Computed values

| Compound | Symmetry | Theory | Hole eff. mass (directional harmonic avg.) [m₀] | Highest phonon frequency at q = 0 for the cell used in the calculation [cm⁻¹] |
|---|---|---|---|---|
| K2SeO3 | P-3m1, #164 | r²SCAN+D3(BJ) | 3.441 | 839.6 |